Computed values

## CsZnP (P-6m2, No. 187), -2.4% uniaxial strain along [1-100], other dimensions held
r2SCAN results
remark: doubtful
hole eff. mass (directional harmonic avg.): 0.277 mₑ

## RbCrS2O8 (P-3, No. 147)
HSE06 results
remark: doubtful
hole eff. mass (directional harmonic avg.): 6.038 mₑ